Calculated properties

transition-state theory on RPBE//r2SCAN+rVV10 predicts that the reaction SiH2* → SiH* + H* (decomposition of an adsorbed fragment; the group's H moves to a surface Ge atom that is two bonds from its site) bridging the two atoms of one dimer (Ge and Ge) on otherwise clean Si(001)-(2×1) with all first-layer atoms being Ge (periodic surface cell, 2.36 nm²) (remark: r2SCAN+rVV10 missed its lab check on barriers; the path was followed in a higher electronic state) has a log10 of the rate constant in s⁻¹ at 400 °C of 3.6, a log10 of the rate constant in s⁻¹ at 600 °C of 5.7, a log10 of the rate constant in s⁻¹ at 800 °C of 7.1 and a log10 of the rate constant in s⁻¹ at 1000 °C of 8.0.
transition-state theory on HSE06-D3(BJ)//r2SCAN+rVV10 with a ωB97M-V cluster correction predicts that the reaction SiCl2(g) → SiCl2* (addition to dangling bonds; the Si atom bridges the two sites) at the two atoms of one dimer (bare Si and bare Si) on otherwise Cl-passivated Si(001)-2×1 surface (periodic surface cell, 2.36 nm²) (remark: r2SCAN+rVV10 missed its lab check on barriers; a barrierless path may exist; a lower path may exist; the saddle may be that of another motion) has a log10 k_ads→TS (k in s⁻¹) at 400 °C of 11.5, a log10 k_ads→TS (k in s⁻¹) at 600 °C of 11.8, a log10 k_ads→TS (k in s⁻¹) at 800 °C of 12.1 and a log10 k_ads→TS (k in s⁻¹) at 1000 °C of 12.2.
transition-state theory on HSE06-D3(BJ)//r2SCAN+rVV10 with a CCSD(T) cluster correction gives the etch step (*O)SiF3 + HF(g) + HF(g) → *OH + HF(g) + SiF4(g) (HF breaking the last Si-O back bond, with a second HF as the proton's relay; once the site has reacted with 2 HF) on F/α-cristobalite SiO2(101) at a coverage of 4.9 nm⁻² (supercell cross-section 1.63 nm²) (remark: r2SCAN+rVV10 missed its lab check on barriers; a lower adsorbed state, with the proton already passed, may exist) a log10 of the elementary-step rate constant in s⁻¹ from the adsorbed state at T = 25 °C of -12.7, a log10 of the elementary-step rate constant in s⁻¹ from the adsorbed state at T = 250 °C of -2.2 and a log10 of the elementary-step rate constant in s⁻¹ from the adsorbed state at T = 600 °C of 3.3.
transition-state theory on r2SCAN+rVV10 gives the etch step *Cu + *Br → CuBr(g) (the Cu is an adatom, and takes Br from the terrace) on Cu(111) + 1.1 Br nm⁻² (terrace) (0.88 nm^2 surface supercell) (remark: not checked against measurements; the products lie above the transition state) a log10 of the rate constant for crossing the barrier (in s⁻¹) at 25 °C of 10.5, a log10 of the rate constant for crossing the barrier (in s⁻¹) at 250 °C of 11.3 and a log10 of the rate constant for crossing the barrier (in s⁻¹) at 600 °C of 11.7.
transition-state theory on HSE06-D3(BJ)//r2SCAN+rVV10 with a ωB97M-V cluster correction gives the etch step (*Ge)3GeH + HF(g) + HF(g) → (*Ge)3GeF + HF(g) + H2(g) (HF replacing H, with a second HF as the proton's relay) on H/Ge(111) at a coverage of one H on every top-layer Ge atom (supercell cross-section 1.25 nm²) (remark: r2SCAN+rVV10 missed its lab check on barriers) a log10 of the elementary-step rate constant in s⁻¹ from the adsorbed state at T = 25 °C of -11.1, a log10 of the elementary-step rate constant in s⁻¹ from the adsorbed state at T = 250 °C of -1.3 and a log10 of the elementary-step rate constant in s⁻¹ from the adsorbed state at T = 600 °C of 3.8.